Simulation summary

(11-20) MoPH surface (space group P-6m2), 4.5 Å thick film
functional: DFT-PBE
geometric slab thickness excluding atomic radii: 3.278 angstrom
separation of the closest pair of atoms: 1.736 angstrom

GeSiN2O (space group Cm), under -1.5% of biaxial strain in the (001) plane (on the ordered crystal's own axes)
functional: DFT-PBE
lattice parameter along the a axis: 10.12 angstrom
unit-cell edge length b: 2.961 angstrom
cell parameter along the c axis: 4.846 angstrom

(1 0 0) CeFeCoP2 surface (space group I-4m2), 3.7 Å thick film
functional: DFT-PBEsol
remark: doubtful
workfunction: 4.44 eV

HfTiO4 (space group C2/m), (100) surface, 10.0 Å film
functional: PW91
E_vac − E_CBM: 4.08 eV

Co (space group Fm-3m), (111) surface, 22.0 Å film
functional: LDA (VWN)
DOS near EF (about ±0.2 eV): 1.116 states/eV per atom
spin polarisation near the Fermi level: -69.01 %
largest on-site spin moment: 1.702 μB

cassiterite (SnO2), (0 0 1)-oriented surface, 9.7 Å thick film
functional: HSE06@PBE
E_vac − E_CBM: 5.86 eV
experiment: SnO2 (P42/mnm): electron affinity = 5 eV

ScInGaN3 (space group P3m1)
functional: PET-OMat-S (machine-learned potential)
remark: without LO-TO splitting
highest-frequency Γ mode without LO–TO splitting: 597 cm⁻¹

alpha-SnO, 2D sheet, layer count 2
functional: PBE+D3(BJ)
cleavage energy Ecl: 0.58 J m-2

Ti2Pt2AlAs (space group Pmn21), neutral Al on the Ti site (AlTi) (next to 2 Al, 3 As, 6 Pt and 4 Ti), 24-site supercell
functional: DFT-PBEsol
remark: doubtful: the average over energy may be far from the value at the Fermi level itself, and can even change the other way
DOS near EF (about ±0.4 eV): 0.576 states/eV per atom

alpha-Si3N4
functional: DFT-r2SCAN
remark: doubtful: it includes the strain energy of another functional's geometry
formation energy per atom: -1.33 eV per atom
experiment: formation enthalpy = -850.9 kJ/mol (α)

Al5AsSb4 (space group R3m), (11-20) surface, 8.6 Å film
functional: DFT-PBE
E_vac − E_VBM: 4.96 eV

(11-20) wurtzite GaSb surface (space group P63mc), 8.6 Å thick film
functional: revPBE+D3(BJ)
E_vac − E_VBM: 4.70 eV
experiment: GaSb (F-43m): ionisation energy = 4.8 eV (photoemission threshold)